compound; space group; system; method; remark; result
BaNi2Si (100) surface; Pmmn, #59; 10.0 Å slab; DFT-PBEsol; -; electronic density of states near the Fermi level (within about 0.2 eV) 0.594 states/eV per atom
NdRu2Ge2; I4/mmm; -; DFT-r2SCAN; -; electronic density of states near the Fermi level (within about 0.2 eV) 0.450 states/eV per atom
AlBaPdZn (11-20) surface; R3m, #160; 6.5 Å slab; WC; -; electronic density of states near the Fermi level (within about 0.2 eV) 0.477 states/eV per atom
Al8Ir2W (001) surface; Immm, #71; 5.5 Å slab; DFT-HSE06; -; electronic density of states near the Fermi level (within about 0.2 eV) 0.434 states/eV per atom
Al8Cr (001) surface; I4/mmm, #139; 5.9 Å slab; r2SCAN+rVV10; -; "electronic density of states near the Fermi level (within about 0.2 eV) 0.532 states/eV per atom; DOS spin polarization near E_F -3.49 %; maximum local spin moment 3.772 Bohr magnetons"
AgCu; P4/nmm; (100) surface, 8.5 Å film; r2SCAN+D3(BJ); -; electronic density of states near the Fermi level (within about 0.2 eV) 0.294 states/eV per atom
Ba2Pt2Al; R-3m; (10-10) surface, 5.0 Å film; SCAN+rVV10; doubtful: the cells may differ in a second way, such as a distortion that only some of them made, so their differences needn't come from the stated change; electronic density of states near the Fermi level (within about 0.2 eV) 0.549 states/eV per atom
LaIn; -; (110) film, about 14 Å thick; DFT-r2SCAN; -; electronic density of states near the Fermi level (within about 0.2 eV) 0.692 states/eV per atom